Computed values

GGA-PBE gives the (001) surface of InTe in Fm-3m (12.6 Å film) a near-Fermi-level density of states (DOS, window half-width ≈ 0.2 eV) of 0.430 states/eV per atom.

GGA-PBE predicts that a free-standing 2D crystal of PdTaNbSe₆ in Cm (1L) has a near-Fermi-level density of states (DOS, window half-width ≈ 0.2 eV) of 0.173 states/eV per atom.

GGA-PBEsol predicts that a (100)-oriented surface of ordered Ta₀.₅Nb₀.₅Ru in P2/m (13.5 Å slab) has a near-Fermi-level density of states (DOS, window half-width ≈ 0.2 eV) of 0.588 states/eV per atom.

BLYP predicts that ordered NiGe₀.₅Si₀.₅ in Pmc2₁ has a near-Fermi-level density of states (DOS, window half-width ≈ 0.2 eV) of 0.283 states/eV per atom.

GGA-PBE predicts that FeMoSi2 in P21 has a near-Fermi-level density of states (DOS, window half-width ≈ 0.2 eV) of 0.760 states/eV per atom, a spin polarization near the Fermi level of 0.20 % and a largest local spin magnetic moment μ_spin of 0.671 Bohr magnetons.

LDA (VWN) gives a (110)-oriented surface of TiNbCN in P4/mmm (8.7 Å slab) a near-Fermi-level density of states (DOS, window half-width ≈ 0.2 eV) of 0.404 states/eV per atom.

GGA-PBE predicts that a (110)-oriented surface of HfTi₂N₃ in I4/mmm (8.7 Å slab) has a near-Fermi-level density of states (DOS, window half-width ≈ 0.2 eV) of 0.482 states/eV per atom.

r2SCAN+D3(BJ) gives a (110)-oriented surface of Li₃Cd in Fm3̄m (13.9 Å slab) a near-Fermi-level density of states (DOS, window half-width ≈ 0.2 eV) of 0.441 states/eV per atom.

GGA-PBE gives the (010) surface of WTa3O8 in Cmmm (10.6 Å film) a near-Fermi-level density of states (DOS, window half-width ≈ 0.2 eV) of 0.537 states/eV per atom.

vdW-DF predicts that TaWN2 in Imm2 has a near-Fermi-level density of states (DOS, window half-width ≈ 0.2 eV) of 0.357 states/eV per atom and a ⟨v_F⟩ of 5.269 10⁵ m/s.

GGA-PBEsol gives a (100)-oriented surface of Zr₃Ga₂ in P4/mbm (10.9 Å slab) a near-Fermi-level density of states (DOS, window half-width ≈ 0.2 eV) of 1.277 states/eV per atom.

optB88-vdW predicts that a (100)-oriented surface of RuVO₄ in Cmmm (6.5 Å slab) has a near-Fermi-level density of states (DOS, window half-width ≈ 0.2 eV) of 0.460 states/eV per atom.

GGA-PBE gives a (100)-oriented surface of rutile IrO₂ (9.1 Å slab) a near-Fermi-level density of states (DOS, window half-width ≈ 0.2 eV) of 0.758 states/eV per atom.

GGA-PBEsol predicts that a (0001)-oriented surface of hcp Ru in P6₃/mmc (4.3 Å slab) has a near-Fermi-level density of states (DOS, window half-width ≈ 0.2 eV) of 1.381 states/eV per atom.

GGA-PBE gives a (101̄0)-oriented surface of Ta₂VC₃ in P3̄m1 (8.1 Å slab) a near-Fermi-level density of states (DOS, window half-width ≈ 0.2 eV) of 0.430 states/eV per atom.

GGA-PBE predicts that the (111) surface of FeSi2 in Fm-3m (6.2 Å film) has a near-Fermi-level density of states (DOS, window half-width ≈ 0.2 eV) of 0.781 states/eV per atom and a largest local spin magnetic moment μ_spin of 0.000 Bohr magnetons.

GGA-PBE gives a (100)-oriented surface of Hf₄ZnSi in I422 (13.2 Å slab) a near-Fermi-level density of states (DOS, window half-width ≈ 0.2 eV) of 0.903 states/eV per atom.

r²SCAN predicts that a (10-10) film of TiCrSb2 (about 14 Å thick, with As for the outermost Sb) (remark: doubtful) has a near-Fermi-level density of states (DOS, window half-width ≈ 0.2 eV) of 0.440 states/eV per atom, a spin polarization near the Fermi level of -12.80 % and a largest local spin magnetic moment μ_spin of 3.091 Bohr magnetons.

GGA-PBE predicts that a (101̄0)-oriented surface of alpha-NiS (6.0 Å slab) (remark: doubtful) has a near-Fermi-level density of states (DOS, window half-width ≈ 0.2 eV) of 0.607 states/eV per atom.

GGA-PBE gives the (100) surface of Ti4CN in I-4m2 (4.2 Å film) a near-Fermi-level density of states (DOS, window half-width ≈ 0.2 eV) of 0.783 states/eV per atom.

GGA-PBE predicts that a (101)-oriented surface of Sc₂Co in I4/mcm (10.5 Å slab) has a near-Fermi-level density of states (DOS, window half-width ≈ 0.2 eV) of 1.230 states/eV per atom.

LDA predicts that Na₃Pb₂ in Cmmm (remark: doubtful) has a near-Fermi-level density of states (DOS, window half-width ≈ 0.2 eV) of 0.305 states/eV per atom.

WC predicts that the (110) surface of PtInGa in F-43m (11.1 Å film) (remark: doubtful) has a near-Fermi-level density of states (DOS, window half-width ≈ 0.2 eV) of 0.484 states/eV per atom.

GGA-PBEsol gives the (110) surface of MgCu in P4mm (8.8 Å film) a near-Fermi-level density of states (DOS, window half-width ≈ 0.2 eV) of 0.377 states/eV per atom.